{"formula": "near-interface C dangling bond backed by three Si, SiO2 on the polar faces of 4H-SiC, model 3", "case": "0.7 Å into the 4H-SiC from interface 2, the C face, (000-1), of 4H-SiC against SiO2, total charge 0, reaction: C• + H2 → C-H + H", "xc": "HSE06", "remark": "one path at one site in one model; this method missed its lab check", "barrier for the forward reaction [eV]": 0.28, "energy of the transition state relative to the final state [eV]": 0.23, "reaction energy, ΔE [eV]": 0.05}